Simulation summary

PtNiSi2 [Pmc21], (010) surface, 5.9 Å film by DFT-LDA (remark: doubtful) → density of states at the Fermi energy 0.869 states/eV per atom